formula  symmetry  system  functional  remark  surface energy [J/m²]  expt.
froodite (PdBi2)  -  (010) surface plane, slab thickness = 6.4 Å  DFT-PBEsol  -  0.70  -
monoclinic Hg2Mg  No. 12  (001) surface plane, slab thickness = 20.3 Å  MACE-MPA-0 (machine-learned potential)  doubtful: the cells may differ in a second way, such as a distortion that only some of them made, so their differences needn't come from the stated change  0.43  -
cuprite-type Ag2O  -  (111) surface plane, slab thickness = 10.7 Å  MACE-MPA-0 (machine-learned potential)  -  0.50  -
cubic CuSe  No. 216  (110) surface plane, slab thickness = 3.8 Å  PBE+D3  doubtful: it includes the strain energy of another functional's geometry  0.66  -
monoclinic NbYO4  No. 13  (001) surface plane, slab thickness = 10.5 Å  MACE-MPA-0 (machine-learned potential)  -  0.84  -
rhombohedral Ga3In2As5  No. 160  (11-20) surface plane, slab thickness = 8.2 Å  DFT-PBEsol  -  0.56  -
orthorhombic NbTaP2  No. 44  (010) surface plane, slab thickness = 6.7 Å  PET-MAD-S 1.6 (machine-learned potential)  -  2.76  -
Ti3Sn  Cmcm  (001) surface, 7.0 Å film  PET-MAD-S 1.6 (machine-learned potential)  -  1.74  -
alpha-V2O5  Pmmn  (010) surface, 17.5 Å film  DFT-PBEsol  -  0.70  -
rhombohedral SbAs  No. 160  (11-20) surface plane, slab thickness = 6.1 Å  DFT (LDA)  -  0.63  -
GaAlNAs  P3m1  (11-20) surface, 7.0 Å film  PET-OMat-S (machine-learned potential)  -  -0.03  -
tetragonal HfSiTe  No. 129  (100) surface plane, slab thickness = 5.5 Å  DFT-PBE  -  1.41  -
tetragonal Pd4Se  No. 114  (001) surface plane, slab thickness = 11.3 Å  DFT (r2SCAN)  -  1.27  -
monoclinic Zn2Mg3O5  No. 12  (100) surface plane, slab thickness = 8.6 Å  DFT (LDA)  doubtful: it includes the strain energy of another functional's geometry  3.22  -
rhombohedral Al2PAs  No. 160  (11-20) surface plane, slab thickness = 5.9 Å  PET-OMat-S+D3(BJ) (machine-learned potential)  -  1.07  -
antifluorite Li2Te  No. 225  (110) surface plane, slab thickness = 11.5 Å  vdW-DF-cx  doubtful: it includes the strain energy of another functional's geometry  0.51  -
cubic Co  No. 225  (110) surface plane, slab thickness = 9.8 Å  EAM (force field)  -  2.59  Co (Fm-3m): mean surface energy = 2.282 J/m² (high temperature, near melting point)
cubic CdAgSb  No. 216  (110) surface plane, slab thickness = 6.9 Å  MACE-MPA-0 (machine-learned potential)  -  0.46  -
KTiS2  R-3m  (11-20) surface, 5.5 Å film  SevenNet-l3i5 (machine-learned potential)  -  0.34  -
HfSnO4  P2/c  (001) surface, 7.9 Å film  MACE-MPA-0 (machine-learned potential)  -  1.20  -
TiAl3-type InPd3  No. 139  (100) surface plane, slab thickness = 4.1 Å  DFT-PBEsol  -  1.64  -
trigonal HgCdSSe  No. 156  (11-20) surface plane, slab thickness = 8.6 Å  DFT-PBE  -  0.18  -
MgZnO2  R-3m  (10-10) surface, 5.2 Å film  DFT (r2SCAN)  -  1.93  -
hexagonal ZrN  No. 194  (10-10) surface plane, slab thickness = 11.0 Å  PET-OMat-S (machine-learned potential)  -  1.53  -
hexagonal SnCu3  No. 194  (0001) surface plane, slab thickness = 4.2 Å  r²SCAN+SOC  doubtful: it includes the strain energy of another functional's geometry  1.06  -
wurtzite CdTe  No. 186  (10-10) surface plane, slab thickness = 16.2 Å  MACE-MPA-0 (machine-learned potential)  -  0.16  -
tetragonal ZrTiC2  No. 123  (110) surface plane, slab thickness = 20.5 Å  PET-OMAD-S (machine-learned potential)  -  1.68  -
Ga3As2Sb  P3m1  (11-20) surface, 8.2 Å film  PET-OMAD-S (machine-learned potential)  -  0.54  -
trigonal Si2CGe  No. 156  (11-20) surface plane, slab thickness = 5.2 Å  DFT (r2SCAN)  doubtful: it includes the strain energy of another functional's geometry  0.77  -
hexagonal BiPd2Sb  No. 187  (11-20) surface plane, slab thickness = 4.2 Å  MACE-MPA-0 (machine-learned potential)  -  0.56  -
C16 CuAl2  -  (100) surface plane, slab thickness = 12.1 Å  PET-OMAD-S (machine-learned potential)  -  1.47  -
rock-salt MgSe  Fm-3m  (001) surface, 13.6 Å film  DFT-PBE  doubtful: it includes the strain energy of another functional's geometry  0.38  -